Computed values

Task: estimate the r2SCAN result for the H_i–Vac_Hf pair in monoclinic HfO2 (No. 14) (spin magnetic moments of 0 and 1 μB in charge states -1 and -2, respectively, metastable in charge state -2) (remark: one charge is never the lowest (negative U); one vibration describes it poorly; from an extrapolated curve; such values missed their lab check).
Answer: S_HR in charge state -1, from the geometry of charge state -2 36 and S_HR in charge state -2, from the geometry of charge state -1 120